DFT results

1. Ir(111)-(2×2) with 0.25 ML of O in fcc sites, Al atom (bonded to 3 Cl, and to O of the surface) of intact adsorbed AlCl3, at a coverage of 0.98/nm²: RPBE ΔSCF on r2SCAN+rVV10 geometries (remark: its lab check passed, but had no case like this; its calibration, in a metal, may not carry over) Al 2p3/2 core-level binding energy (CLBE, Fermi-level reference, aligned to one measured peak) 74.07 eV
2. amorphous multicomponent oxide with In, Ga and Zn cations in a mole ratio of 2:2:1, Zn atom (bonded to 4 O at 1.88 to 2.12 Å), defect-free quenched configuration #2: LAK on r2SCAN geometries (remark: such values missed their lab check; a learned potential made the glass; the sign means little, as η is near 1) C_Q (e²qQ/h) of ⁶⁷Zn 23.0 MHz
3. CH2OH* dissociation to CHOH* + H* over the hexagonal MoSi2(10-11) surface with Si termination: harmonic transition-state theory on RPBE//rev-vdW-DF2 log10 of the reverse rate coefficient in s⁻¹ per surface site at 300 °C, for unit coverages of the reacting species 5.0
4. an isolated pair of neutral Ti and Re atoms, lowest electronic state found, classical scattering by the repulsive part of the potential, Ti striking Re at rest, by laboratory energy: scalar-relativistic r2SCAN (remark: not checked against measurements) cross-section for nuclear stopping at an energy of 126 eV 159 eV Å², cross-section for nuclear stopping at an energy of 377 eV 317 eV Å², cross-section for nuclear stopping at an energy of 1257 eV 612 eV Å², cross-section for nuclear stopping at an energy of 3771 eV 988 eV Å²
5. HCl adsorbed on bare β-Si3N4(0001), coverage 0.67 per nm², intact: RPBE-D3//r2SCAN+rVV10 (remark: not checked against measurements; the surface is metastable, as it has a lower form; at best metastable, as a reacted form is lower in r2SCAN+rVV10) E_slab+ads − E_slab − E_ads,free -0.57 eV
6. Au5Sr (P6/mmm, No. 191), relaxed using the r2SCAN functional: PBEsol + Boltzmann transport with a constant relaxation time (remark: the same calculation in r2SCAN missed its lab check on Hall coefficients for a constant mean free path) ordinary low-field Hall coefficient R_H for B ∥ a at 295 K (negative for electrons) -0.375 ×10⁻¹⁰ m³/C, low-field ordinary R_H (295 K, H ∥ c) -2.41 ×10⁻¹⁰ m³/C, orientation-averaged normal Hall coefficient at 295 K (low field, negative for n-type conduction) -1.05 ×10⁻¹⁰ m³/C
7. pyridine adsorbed on bare Al(111), coverage 0.91 per nm², intact: rev-vdW-DF2 (remark: the same calculation in r2SCAN+rVV10 missed its lab check) E_slab+ads − E_slab − E_ads,free -0.89 eV
8. gas-phase dissociative ionization e⁻ + WF5(OSiMe3) → WF4(OSiMe3) + F⁺ + 2 e⁻: r2SCAN-D4//ωB97X-D3(BJ) (remark: not checked against measurements) thermodynamic threshold energy at 0 K 22.93 eV
9. SiH3(NEt2) adsorbed on amorphous Al2O3 with 7.2 OH per nm², molecular adsorption, coverage 0.90 nm⁻²: ωB97M-V//r2SCAN+rVV10 (remark: not checked against measurements; one small patch, and a learned potential made the glass; the surface is metastable, as it has a lower form) E_slab+ads − E_slab − E_ads,free -1.34 eV
10. dissociation step *Ru(C2H5)(CO)2 → *Ru(CO)2 + *C2H5 on the (10-11) facet of Ru: r2SCAN+rVV10//rev-vdW-DF2 (remark: the same calculation in rev-vdW-DF2 missed its lab check; the barrier may be far too high, as the path may not begin at the reactant's lowest pose) E_TS − E_IS, with the adsorbed reactant as initial state 0.64 eV
11. Si2N2O (disilicon dinitride oxide), oxygen recoil atom, single 10.9 eV recoil event, 200-atom sinoite supercell with a > b > c at 0 K, struck atom 2-fold coordinated by Si, momentum along [-0.25 0.08 -1], at 75° to the direction of a bonded atom, initial line of flight passing 0.5 Å from the Si atom 4.8 Å ahead: HSE06 on r2SCAN geometries (remark: not checked against measurements) stored energy of the relaxed damage 7.23 eV
12. Ca–Ir pair (neutral atoms, isolated), head-on approach along the lowest potential curve found, at the stated c.m. energy: scalar-relativistic CCSD(T) (remark: not checked against measurements) minimum approach distance at an energy of 300 eV 0.848 Å